Calculated properties

Q: What does PET-OMat-S (machine-learned potential) give for ordered In0.5Al0.5Se in C2/c?
A: The ΔHf is -0.70 eV atom⁻¹.

Task: estimate the r2SCAN result for perovskite RbVF3.
Answer: ΔHf -3.10 eV atom⁻¹

Task: estimate the PBEsol result for ordered Zr0.75Hf0.25N in Pmm2 (remark: without LO-TO splitting).
Answer: maximum zone-center phonon frequency (no LO-TO splitting) 648 cm-1

Task: estimate the r2SCAN result for ZnAlBO4 in I-4.
Answer: lowest q = 0 optical phonon frequency ν_opt (minus sign if imaginary) 184.2 cm-1, average high-frequency dielectric constant 2.970, orientationally averaged refractive index in the long-wavelength limit 1.723 and birefringence n∥ − n⊥ relative to the optic axis -0.005